| Crystal | Space group | Case | Method | Remark | Result |
|---|---|---|---|---|---|
| SiO2 | P42/mnm | rutile-type structure, in tension along [100], other stresses relaxed | PBEsol | - | tensile stress (true) at 1% extension 3.05 GPa; tensile stress (true) at 2.5% extension 7.57 GPa; tensile stress (true) at 5% extension 14.7 GPa; tensile stress (true) at 7.5% extension 21.0 GPa; tensile stress (true) at 10% extension 26.4 GPa |
| wurtzite AlN | - | pair made of Y replacing Al and C replacing N, charge +3, C1 symmetry, local vibrational mode: the only one, mainly a stretch of N-C | RPBE at r2SCAN's lattice | the structure may be metastable in r2SCAN | harmonic vibrational wavenumber 1066 cm-1 |
| Al(CH3CH(CH2)CH3)3 adsorbed on Al/Ni-terminated NiAl(110) precovered with 1.8 CH2CHCH2 per nm² | - | surface cell area 1.64 nm² | r2SCAN+rVV10//rev-vdW-DF2 | the same calculation in rev-vdW-DF2 missed its lab check on clean surfaces | adsorption energy (negative values indicate binding) -1.42 eV |
| freestanding WS2 monolayer with adsorbed WCl5 | - | not dissociated, surface concentration 0.72E14 cm-2 | r2SCAN+rVV10 | not checked against measurements | E_ads (negative for stable adsorption) -0.47 eV |